Computed values

According to RPBE ΔSCF on r2SCAN+rVV10 geometries, an N atom (in H3N2; bonded to 2 H and N, and to Ru of the surface) of the adsorbed product of the step N2H4 → NHNH2* + H* (N2H4 dissociates at a bond to H) on bare (0001)-oriented ruthenium surface (surface coverage 0.99 nm⁻²) (remark: the product may have lower forms) has an EB(N 1s) (EF = 0, calibrated to one experimental line) of 400.47 eV.
According to TASK on r2SCAN+rVV10 geometries, a shorted MIM capacitor with a wurtzite Al₀.₆₇Sc₀.₃₃N(0001) dielectric and Ta(110) electrodes (8 cation planes thick, ordered alloy with zigzag chains of the rarer cation, bcc Ta strained to fit the film, single domain) (remark: the same calculation in HSE06 missed its lab check; the electrode is strained by up to 5.2%; an interface reacted) has a conduction-band offset from the electrode Fermi level (P away from the interface) of 1.15 eV, a φBn at the interface where P points from the film into the electrode of 1.30 eV, a Φp (P pointing away from the interface) of 2.81 eV and a hole SBH at the interface on the head side of the polarization vector of 2.65 eV.
According to rev-vdW-DF2, an adlayer of atomic F on Si/Ti-terminated Ti5Si3(0001) (1.44 nm² cell) (remark: not checked against measurements; the surface itself rearranges; lies above a mixture of thinner and denser layers in rev-vdW-DF2; the program warned about an electronic state) has an adlayer formation energy per adsorbate at 12.5/nm², with gas-phase F₂ as the reference state of -4.02 eV.
At the DFT (PBEsol) level, Sn-doped polar orthorhombic HfO₂ (Pca2₁) with Sn on 3.12% of cation sites (fully relaxed, single Hf₃₁SnO₆₄ SQS) (remark: not checked against measurements) shows a VRH bulk modulus of 216 GPa and a shear modulus G (VRH) of 112 GPa.
According to DFT (PBEsol), HfO₂ in the polar orthorhombic Pca2_1 phase (film orientation (111), biaxial strain -3%, switching mode uniform, path via tetragonal) (remark: the same calculation in r2SCAN+rVV10 missed its lab check; the tetragonal structure is distorted; real films switch at far lower fields) has an intrinsic coercive field for forward switching, from the steepest slope of the energy path of 13.9 MV/cm and an intrinsic coercive field for backward switching, from the steepest slope of the energy path of 13.9 MV/cm.
According to r2SCAN+rVV10, tetragonal (P42/nmc) ZrO2 with Sc on 6.25% of the cation sites and F on 3.12% of the anion sites (stress-free, one quasi-random Zr30Sc2O62F2 cell) has a Bader charge of Sc (average) of 2.14 e, a Bader charge of Zr (average) of 2.70 e, a Bader charge of O (average) of -1.35 e and a Bader charge of F (average) of -0.82 e.
According to r2SCAN+rVV10, a P atom (bonded to 3 O of the surface) of reacted PCl3 (split into P (on O) and 3 × Cl (on Al)) on bare (0001) surface of α-Al₂O₃ (surface coverage 0.73 nm⁻²) (remark: other products may be lower) has a d(P–O_surf) of 1.68 Å and a height relative to the topmost heavy atom of the surface before adsorption of 0.9 Å.
According to hybrid DFT (HSE06), substrate-free 1L 2H-MoTe₂ with one In adatom (remark: not checked against measurements) has a neutral defect formation energy relative to bulk In of 1.21 eV.